Calculated properties

r²SCAN+rVV10 gives the (110) facet of chalcopyrite LiInTe<sub>2</sub> a surface energy of 0.43 J/m^2. DFT (r2SCAN) gives the (101) facet of Sc<sub>6</sub>Ni<sub>2</sub>Rh (Immm, orthorhombic) (NSP calculation) a surface energy of 1.35 J/m^2. r²SCAN+rVV10 predicts that the (001) facet of ordered Sn<sub>0.5</sub>Ge<sub>0.5</sub>Se (Pmc2<sub>1</sub>, orthorhombic) has a surface energy of 0.29 J/m^2. DFT (r2SCAN) gives the (11-20) facet of Mg<sub>3</sub>TeO<sub>6</sub> (R-3, rhombohedral) a surface energy of 1.32 J/m^2. r²SCAN+rVV10 predicts that the (01-12) facet of palmierite-type Pb<sub>3</sub>V<sub>2</sub>O<sub>8</sub> has a surface energy of 0.55 J/m^2. DFT (r2SCAN) predicts that the (111) facet of MnAl<sub>2</sub>Si (P4<sub>2</sub>/mnm, tetragonal) (NSP calculation) (remark: may be polar) has a surface energy of 1.76 J/m^2. DFT (r2SCAN) predicts that the (112) surface of Sc4AgAl3 (Pmmm) has a surface energy of 1.32 J/m^2. DFT (r2SCAN) gives the (001) facet of LiV<sub>2</sub>N<sub>3</sub> (Cmcm, orthorhombic) a surface energy of 0.62 J/m^2. DFT (r2SCAN) gives the (10-10) facet of Mn5Si3-type Zr<sub>5</sub>Si<sub>3</sub> a surface energy of 2.16 J/m^2. DFT (r2SCAN) gives the (213) facet of Fe<sub>5</sub>B<sub>3</sub> (I4/mcm, tetragonal) a surface energy of 2.59 J/m^2. r²SCAN+rVV10 gives the (201) surface of ScSeS (Pnma) a surface energy of 0.60 J/m^2. DFT (r2SCAN) gives the (210) facet of CaMgPd (Pnma, orthorhombic) a surface energy of 0.83 J/m^2. DFT (r2SCAN) predicts that the (103) facet of LaPd<sub>2</sub>Ga<sub>2</sub> (P4/nmm, tetragonal) has a surface energy of 1.14 J/m^2. DFT (r2SCAN) gives the (10-3) surface of Ni9O10 (P-1) a surface energy of 1.01 J/m^2. DFT (r2SCAN) gives the (11-2) facet of Ti<sub>4</sub>N (C2/m, monoclinic) a surface energy of 2.15 J/m^2. r²SCAN+rVV10 predicts that the (010) facet of CdAsP (C2, monoclinic) has a surface energy of 0.75 J/m^2. r²SCAN+rVV10 gives the (112) surface of Hf2ZrGeO8 (I-42m) a surface energy of 1.82 J/m^2. DFT (r2SCAN) gives the (103) facet of Fe<sub>2</sub>Ir<sub>3</sub> (I4/mmm, tetragonal) a surface energy of 2.58 J/m^2. DFT (r2SCAN) predicts that the (112) surface of Mg2Ru2O7 (I4122) (remark: may be polar) has a surface energy of 1.18 J/m^2. DFT (r2SCAN) gives the (0001) surface of Nb2Mn3Ni (P63/mmc) a surface energy of 2.76 J/m^2. DFT (r2SCAN) gives the (100) facet of Mn<sub>2</sub>AlSi (I4/mmm, tetragonal) a surface energy of 1.48 J/m^2. DFT (r2SCAN) predicts that the (021) facet of MoP<sub>2</sub> (Cmc2<sub>1</sub>, orthorhombic) has a surface energy of 1.61 J/m^2. DFT (r2SCAN) predicts that the (110) facet of ordered Ta<sub>0.5</sub>Nb<sub>0.5</sub>O<sub>2</sub> (C2/m, monoclinic) has a surface energy of 1.10 J/m^2. DFT (r2SCAN) predicts that the (010) facet of AgAlTeSe (Cc, monoclinic) has a surface energy of 0.33 J/m^2. r²SCAN+rVV10 predicts that the (10-1) facet of Ba<sub>2</sub>SiSe<sub>4</sub> (P2<sub>1</sub>/m, monoclinic) has a surface energy of 0.36 J/m^2. DFT (r2SCAN) predicts that the (0001) facet of CoAs<sub>2</sub>O<sub>6</sub> (P-31m, trigonal) (remark: may be polar) has a surface energy of 1.79 J/m^2. DFT (r2SCAN) predicts that the (3-2-12) surface of Sr<sub>6</sub>BiAlB<sub>6</sub>O<sub>18</sub> (R-3) has a surface energy of 0.93 J/m^2. DFT (r2SCAN) predicts that the (311) facet of Sc<sub>11</sub>Ru<sub>4</sub> (Fm-3m, cubic) has a surface energy of 1.56 J/m^2. r²SCAN+rVV10 gives the (112) facet of AuInI<sub>4</sub> (I-4, tetragonal) a surface energy of 0.15 J/m^2. DFT (r2SCAN) predicts that the (331) surface of half-Heusler LiZnAs (F-43m) has a surface energy of 0.59 J/m^2. DFT (r2SCAN) gives the (100) surface of Ga4SbAs3 (P-43m) a surface energy of 0.85 J/m^2. DFT (r2SCAN) gives the (001) surface of Li2AgAsS4 (I-42m) a surface energy of 0.44 J/m^2.